Task: estimate the HISS result for Ge on Ga's site with added H near the interface of Al2O3 on cation-terminated In0.5Ga0.5As(001) (3.6 Å into the In0.5Ga0.5As from interface 1, the upper cation-terminated (001) face of In0.5Ga0.5As against Al2O3) (remark: one site in one model; the passivant doesn't stay bonded at the defect; includes a wider rearrangement of the stack; not checked against measurements).
Answer: E_pass (vs. H2 molecules, EF at In0.5Ga0.5As midgap, exothermic if negative) 0.69 eV

Q: What does HSE06-D3(BJ)//r2SCAN+rVV10 give for the etch step (*O)3SiF + HF(g) + H2O(g) → (*O)2SiF2 + *OH + H2O(g) (HF breaking the Si-O back bond, with H2O as the proton's relay; biaxially strained by +2%) on OH-terminated SiO2(101) (α-cristobalite, single silanols, 4.9 OH nm⁻²) (1.70 nm² cell) (remark: r2SCAN+rVV10 missed its lab check on barriers; a higher saddle may lie on the way; a lower path may exist)?
A: The activation barrier relative to the adsorbed reactants is 1.32 eV, the energy of the transition state with respect to the infinitely separated reactants is 0.03 eV and the reverse activation energy relative to the adsorbed products is 0.58 eV.

Task: estimate the DD-PBE0 on HSE06 geometries result for a pair made of an Al atom occupying an In lattice site and an Al atom occupying an In lattice site in c-In2O3 (charge +1, spin 1/2, on the In site with 6 O at a mean 2.18 Å and the In site with 6 O at a mean 2.19 Å, about C1 symmetry, nucleus: In with 6 O at 2.11 to 2.32 Å, 2.32 Å from the atom with the most spin) (remark: the isotropic part lacks core polarization).
Answer: ¹¹⁵In isotropic hyperfine constant -238 MHz and anisotropic ¹¹⁵In hyperfine interaction constant b (A∥ = a + 2b) -6.20 MHz

Task: estimate the ωB97M-V//ωB97X-D3(BJ) result for the gas-phase ion-pair formation e⁻ + B(NH2)(NHtBu)2 → B(NH2)(NHtBu)⁺ + NHtBu⁻ + e⁻ (remark: not checked against measurements).
Answer: thermochemical threshold at 0 K 9.42 eV

Task: estimate the harmonic transition-state theory on RPBE//rev-vdW-DF2 result for the reaction Ru(C2H5)Cp(CO)2* → Ru(CH3CH)Cp(CO)2* + H* on Ru(10-15) precovered with 1.8 (Cp) per nm² (1.69 nm² cell) (remark: the barrier may be far too high, as the path may not begin at the reactant's lowest pose; may be too fast, as any rise to the separated fragments isn't counted).
Answer: log10 of the forward rate coefficient in s⁻¹ at 200 °C 9.8, log10 of the forward rate coefficient in s⁻¹ at 300 °C 10.2, log10 of the forward rate coefficient in s⁻¹ at 400 °C 10.5 and log10 of the reactive sticking coefficient at 300 °C, neglecting site blocking by the layer -4.2

Task: estimate the HISS + one-dimensional multiphonon theory with HSE06 coupling result for an interstitial N atom in ordered Hf0.5Zr0.5O2 (Pc) (net spin 1 μB at charge +2 and 0 μB at charge +1, in a metastable form at charge +1) (remark: the host also self-traps holes; such values missed their lab check badly, and real capture can be far faster).
Answer: hole capture cross section by direct multiphonon emission at room temperature for the defect in charge state +1 2.2e-16 cm²

Task: estimate the HSE06 band edges on the r2SCAN+rVV10 line-up result for a shorted capacitor of wurtzite Al0.86B0.14N (0001) between Ta(111) electrodes (8 cation planes thick, ordered alloy with zigzag chains of the rarer cation, bcc Ta strained to fit the film, single domain) (remark: this method missed its lab check; an electrode reconstructed; an interface reacted).
Answer: Schottky barrier for electrons ΦBn (P away from the contact) 2.40 eV, electron Schottky barrier height with polarization pointing toward the interface 2.04 eV, hole barrier Φh at the interface with negative bound polarization charge 3.45 eV and depth of the valence-band maximum below the electrode Fermi level (P toward the interface) 3.82 eV

Q: What does HSE06 on r2SCAN geometries give for an O atom (bonded to 3 In and 1 Zn at 2.04 to 2.28 Å) (the lower in coupling of 2 such) in amorphous indium zinc oxide with an atomic In:Zn ratio of 2:1 (defect-free, quenched sample 7) (remark: such values missed their lab check; a learned potential made the glass)?
A: The ¹⁷O quadrupole coupling C_Q (eQV_zz/h) is -1.50 MHz.

Q: What does r2SCAN+rVV10 give for the reaction MgCp2 → Mg(C5H5)* + C5H5* (dissociative adsorption) on TiN(100) clean surface (1.16 nm² cell) (remark: this method missed its lab check on barriers; a higher saddle may lie on the way; a lower path may exist; a structure isn't fully relaxed; the saddle covers only a later part of the step; the saddle may be that of another motion)?
A: The energy barrier measured from the start of the path is 0.58 eV, the ETS − E(separated reactants) is -0.49 eV and the Ea,overall (largest energy increase from any state to a later one) is 0.58 eV.

Task: estimate the r2SCAN ΔSCF result for a pair made of a Be atom occupying an In lattice site and an O atom occupying a P lattice site in zinc-blende InP (F-43m) (charge +2, atom: P with 1 O at 1.61 Å and 3 In at 2.55 to 2.60 Å, 1.6 Å from the defect) (remark: such values missed their lab check, which had only other elements; one k-point can split like atoms by about 0.3 eV).
Answer: ΔBE(P 2p) vs. defect-free bulk 1.78 eV, P 2p initial-state CLS vs. defect-free bulk 1.49 eV and final-state relaxation contribution to the P 2p BE shift from the perfect-lattice value 0.29 eV

Q: What does r²SCAN give for a pair made of a substitutional Au impurity and a substitutional S impurity in Si-I (in its lowest form at each charge)?
A: The lowest principal elastic dipole moment at charge -1 and EF = Ev (positive sign: defect expands the lattice) is 0.6 eV, the intermediate principal double-force moment of the defect (elastic dipole, positive = expansive), charge -1, Fermi level at the top of the valence band is 1.5 eV and the most positive principal value of the elastic dipole tensor for charge state -1, Fermi level pinned at the VBM (positive for an expansive defect) is 1.5 eV.

Task: estimate the ωB97M-V/SMD//B3LYP-D4 result for aqueous hydrolysis of the Si–O bond in the Hf silicate model cluster SiF3-OHf(OH)3 with the assistance of H3PO4 (3 further explicit waters, etchant at 1 mol/L, associative path) (remark: this method missed its lab check; the change with temperature is unreliable; the metal has fewer neighbors than in many solids, so may react far more easily than its film; the metal may hold too few waters; forms with a further bridge, which can be much lower, were left out).
Answer: Gibbs free energy barrier at 80 °C (largest rise from the reactants or any preceding minimum, including off-path minima) 53.2 kJ mol⁻¹, log10(k_Eyring/s⁻¹) per bond at 80 °C with 1 mol/L etchant 5.0, Gibbs free energy barrier at 160 °C (largest rise from the reactants or any preceding minimum, including off-path minima) 55.8 kJ mol⁻¹ and log10(k_Eyring/s⁻¹) per bond at 160 °C with 1 mol/L etchant 6.2

Task: estimate the ωB97X-D3(BJ) result for the transition state of the gas-phase ligand exchange Mo(CH2CHCH2)Cp(CO)2 + SiH(CH3)3 → MoHCp(CO)2 + Si(CH2CHCH2)(CH3)3 (singlet path).
Answer: absolute value of the imaginary frequency 166 cm-1, length of the additional Mo-Si bond between the two reactants 2.85 Å, Mayer bond order of the additional Mo–Si bond between the two reactants 0.34 and overall charge on the first reactant's atoms by Hirshfeld (stockholder) partitioning 0.10 e

Q: What does HSE06 on r2SCAN+rVV10 geometries give for Y substituting for Hf at the 180° domain wall on (010) in ferroelectric orthorhombic (Pca2_1) HfO2 (with the tetragonal pattern kept and the polar layers in register, at +1% biaxial strain across the polar axis, charge -1, defect at (0, 0, 0) of the non-polar parent's cell, one defect per 53 Å² of wall, wall moving with oxygen staying in its cation tetrahedron) (remark: not checked against measurements)?
A: The total barrier to moving the same area of domain wall with no defect present is 0.318 eV.

Q: What does PBEsol on r2SCAN+rVV10 geometries give for a free-standing La2O3 (11-20) thin film of 8 cation layers (hexagonal, P-3m1) (indexed on a 3.9 × 3.9 × 6.1 Å cell, with 4 H2O taken up on each face per 41 Å² cell) (remark: the same calculation in r2SCAN+rVV10 missed its lab check)?
A: The surface energy γ (mean of both faces, relative to the crystal and free H2O at 0 K) is -0.83 J m-2 and the E_ads per H2O on the clean slab (negative if exothermic) is -1.229 eV.

Task: estimate the PBEsol on rescaled r2SCAN geometries result for a free-standing 1.15 nm diameter [100] nanowire of OsSi (Pm-3m) (24 atoms per repeat, as Os12Si12) (remark: run without spin, though it may be magnetic).
Answer: DOS at EF 0.635 states/(eV atom)

Task: estimate the HSE06 at r2SCAN's lattice result for Al on Si's site next to interstitial H in 3C-SiC (F-43m) (3C polytype, charge 0, Cs symmetry, local vibrational mode: the 3rd highest of 3, a bend or wag of H across its bond to C, in a phonon gap) (remark: its lab check passed, but had no case like this).
Answer: harmonic wavenumber 670 cm-1

Q: What does r²SCAN give for O1 Zn1 (P63mc) (wurtzite structure, in biaxial tension in (11-20), equal strains in the plane, free along its normal)?
A: The relative volume change at 15% biaxial strain is 22.7 % and the relative volume change at 16% biaxial strain is 24.3 %.

Q: What does HSE06 on r2SCAN+rVV10 geometries give for 2H-WSe2:Cl (P63/mmc, 6.25% Se-site substitution, [Cl] = 2.0×10²¹ cm⁻³) (bulk layered crystal, periodic array of neutral dopants, at the undoped r2SCAN+rVV10 lattice, no spin-orbit coupling) (remark: this method missed its lab check)?
A: The c-axis optical effective mass of the undoped host at the same electron density in the rigid-band approximation is 0.566 m0 and the m_opt,⊥c (undoped host, RBA, matched electron concentration) is 0.591 m0.

Q: What does r²SCAN give for an O atom (bonded to 4 Zn; 2.90 Å from the defect) at an O vacancy (charge 0; the missing O was bonded to 1 In and 3 Zn; nearest metals Zn at 1.7 Å, Zn at 1.9 Å, Zn at 2.0 Å, In at 2.6 Å and Zn at 3.1 Å) in amorphous indium zinc oxide with an atomic In:Zn ratio of 1:5 (remark: such values missed their lab check; a learned potential made the glass; it may ionize in a larger cell)?
A: The ¹⁷O quadrupole coupling C_Q (eQV_zz/h) is 2.92 MHz and the quadrupolar asymmetry is 0.45.

Q: What does RPBE give for Bi_Co at a basal <a>-type edge dislocation in Co (P63/mmc) (Burgers vector 1/3⟨11-20⟩, line along ⟨1-100⟩, glide plane (0001), one defect per 8.7 Å of line)?
A: The shortest interatomic distance to Bi in the bulk crystal is 2.64 Å, the q_Löwdin(Bi), bulk is -0.36 e and the local magnetic moment of Bi in the bulk host (Hirshfeld partitioning) is 0.08 μ_B.

Task: estimate the HSE06 on r2SCAN+rVV10 geometries result for monoclinic (P21/c) Hf0.5Zr0.5O2 with La on 6.25% of the cation sites and Ta on 6.25% of the cation sites (clamped to the polar phase's (001) plane at -2% biaxial strain, in its own lowest orientation, one quasi-random Hf14Zr14La2Ta2O64 cell) (remark: not checked against measurements).
Answer: ΔE_HOMO relative to the polar Pca2_1 film, aligned at the anions -0.08 eV and ΔEC relative to the polar Pca21 film (aligned at the anions) -0.18 eV

Q: What does HSE06 give for the oxygen vacancy with an added hydrogen atom near the interface of orthorhombic Hf0.5Zr0.5O2(100) deposited on amorphous SiO2 (1.8 Å into the orthorhombic Hf0.5Zr0.5O2 from interface 1) (remark: one site in one model; a metastable level; this method missed its lab check)?
A: The position of the +1/0 level above the valence-band top of orthorhombic Hf0.5Zr0.5O2 is 4.94 eV and the position of the 0/-1 level above the valence-band top of orthorhombic Hf0.5Zr0.5O2 is 4.52 eV.

Task: estimate the RPBE//rev-vdW-DF2 result for SiH3Cl adsorbed on Si-terminated NbSi2(10-12) precovered with 13.7 Si per nm² (1.53 nm² cell) (remark: the same calculation in rev-vdW-DF2 missed its lab check on clean surfaces; the layer has a lower arrangement that the search missed).
Answer: adsorption energy, with more negative values meaning stronger binding 0.19 eV

Task: estimate the HISS result for an O atom in an interstitial position near the boundary between monoclinic HfO2(001) and amorphous SiO2 (5.2 Å into the amorphous SiO2 from interface 2, bonded to 1 O + 2 Si at charge +1, bonded to 2 Si at charge -2) (remark: one site in one model; the defect moves or rebonds away from this site; not converged with the cell's size; the same calculation in HSE06 missed its lab check).
Answer: U_eff (q = -1) -1.10 eV

Q: What does LAK on r2SCAN geometries give for a Ga atom (bonded to 5 O; 3.57 Å from the defect) at interstitial H (charge +1; as a hydroxyl; nearest metals In at 2.5 Å, In at 2.7 Å, In at 2.9 Å, In at 3.2 Å and In at 3.3 Å) in amorphous In-Ga oxide (In:Ga = 3:1) (remark: such values missed their lab check; a learned potential made the glass; the sign means little, as η is near 1)?
A: The C_Q (e²qQ/h) of ⁷¹Ga is 20.6 MHz.

Task: estimate the optB88-vdW on rev-vdW-DF2 geometries result for an ordered monolayer of the phosphonic acid C7H9O3P (R-PO(OH)2 → RPO3H* + H*, R = benzyl, H* on a surface anion) on clean monoclinic HfO2(-111) (4.58 molecules per nm², 2 per cell) (remark: this kind of calculation missed its lab check; such changes were mostly too negative; a proton has passed between the heads, so the equation gives their average form).
Answer: work function shift ΔΦ on coating (vacuum-level step, excluding band bending) -1.19 eV

Q: What does r²SCAN give for a vanadium atom occupying an Al lattice site in Al3 Ti1 (I4/mmm) (the lowest of the inequivalent sites) (remark: not checked against measurements)?
A: The dissolution energy of V with elemental bulk V and Al as reference states is 0.75 eV.

Q: What does rev-vdW-DF2 give for Ir(100) with adsorbed OCHCC(O)O (remark: this method missed its lab check)?
A: The E_f [H2O(g)/CH4(g)/H2(g) reference] is 3.64 eV.

Q: What does r²SCAN give for Co on Y's site in rhombohedral YOF (R-3m)?
A: The shortest Co–O separation, defect charge +1 is 1.80 Å, the off-center displacement of Co (charge state +1) is 0.67 Å, the shortest Co–O separation, defect charge 0 is 1.84 Å, the off-center displacement of Co (charge state 0) is 0.57 Å, the shortest Co–O separation, defect charge -1 is 2.05 Å and the off-center displacement of Co (charge state -1) is 0.34 Å.

Task: estimate the RPBE//r2SCAN+rVV10 result for the etch reaction InF3(s) + CH3CN(g) → InF3(CH3CN)(g) of solid InF3 (R-3c) (remark: only r2SCAN+rVV10 has a lab check's verdict).
Answer: ΔE_rxn per atom removed (overall reaction) 1.11 eV

Q: What does RPBE on r2SCAN geometries give for vacancy-mediated Rh diffusion in Al3 Ni2 (P-3m1) (on Al's site, paired with a vacancy of Al, rich limits set by the pure elements or spontaneous vacancies, ignoring other compounds) (remark: the same calculation in r2SCAN missed its lab check; diffusion in real samples may be far faster)?
A: The Ni-rich activation energy for diffusion via equilibrium vacancies is 2.71 eV and the Al-rich activation energy for diffusion via equilibrium vacancies is 3.70 eV.